crystal, space group, system, method, remark, energy of formation [eV]
In8SSe7, No. 156, "Vac_Se^0 (site 7 of 7), 48-atom cell, from the pure elements", SevenNet-l3i5+D3(BJ) (machine-learned potential), -, 2.04
Ba2GeNi, No. 160, "Vac_Ni^0, 28-atom cell, from the pure elements", r2SCAN, -, 0.39
AgKMgSe2, No. 67, "Ag_Mg^0, 30-atom cell, from the pure elements", PBEsol, -, 2.76
NaS3Tl, No. 8, "Na_Tl^0, 30-atom cell, from the pure elements", r2SCAN, -, -1.34
Ga2GeMg3O8, No. 8, "Vac_O^0 (site 8 of 8), 28-atom cell, from the pure elements", vdW-DF-cx, doubtful: it includes the strain energy of another functional's geometry, 6.01
Co2ZnZr3, No. 123, "N_i^0, 24-atom cell, from the pure elements", PBEsol, -, -2.95
NbO10Ta3, No. 1, "Vac_Ta^0 (site 1 of 3), 28-atom cell, from the pure elements", PBEsol, -, 13.32
AgInIrMg, No. 216, "Ag_Ir^0, 32-atom cell, from the pure elements", r2SCAN, doubtful, 0.37
Ge5Si8Sn, No. 160, "Ge_Si^0 (site 1 of 8), 42-atom cell, from the pure elements", PBEsol, -, -0.03
MoSi, P4/nmm, "neutral B interstitial, 32-atom cell, Mo-rich", MACE-MPA-0 (machine-learned potential), -, 0.62
AlBrI2, No. 8, "Vac_Al^0, 36-atom cell, from the pure elements", r2SCAN+D4, doubtful: it includes the strain energy of another functional's geometry, 4.40
As3SbTe4Y8, No. 166, "Sb_As^0, 32-atom cell, from the pure elements", PBEsol, -, 0.96